DFT results

Crystal, Symmetry, System, Theory, Remark, Result
ZrTa3Nb4N8, P3m1, "biaxial ε∥ = -0.5%, (0001) plane", LAK, -, density of states within about 0.4 eV of the Fermi energy 0.210 states/eV per atom
Ti3AlC2, P6_3/mmc, "biaxial ε∥ = +1%, (0001) plane", DFT-r2SCAN, -, density of states within about 0.4 eV of the Fermi energy 0.288 states/eV per atom
CsFe2SiAs, I4mm, "collinear AFM, moments changing sign from one (001) plane to the next", SCAN, -, density of states within about 0.4 eV of the Fermi energy 0.478 states/eV per atom; highest spin magnetic moment among all atomic sites 1.721 μ_B
CuZnO2, P3m1, in the CdZnO2 lattice, rVV10, "doubtful: a control may not isolate what it is meant to, or may not be quite as described", density of states within about 0.4 eV of the Fermi energy 0.421 states/eV per atom; spin polarization around the Fermi energy -16.40 %; highest spin magnetic moment among all atomic sites 0.659 μ_B